orthorhombic ordered Mg₀.₄Zn₀.₆O (#44), point defect Ni_Zn (site 2 of 2), 1 of 9 replaced; GGA-PBEsol; total spin moment per cell: 2 μ_B; largest single-site spin moment (m_max): 1.529 μ_B
2H-WTe₂ (#194), 2D slab, number of layers: 1; GLLB-SC; calculated energy gap: 1.52 eV; vs measured: WTe2 (1T', 6-layer polytype): band gap = 0.06 eV (quantum spin Hall monolayer on bilayer graphene/6H-SiC, scanning tunneling spectroscopy)
TiMoSeTe3 (P3m1); DFT-LDA; calculated max. energy gap near E_F: 0.222 eV; calculated gap between the highest occupied and lowest unoccupied levels: 0.000 eV
CuPt-ordered InSb₀.₅As₀.₅ (#160), (11-20) surface, thickness t = 6.7 Å; PET-MAD-S 1.6 (machine-learned potential); E_surf: 0.53 J/m2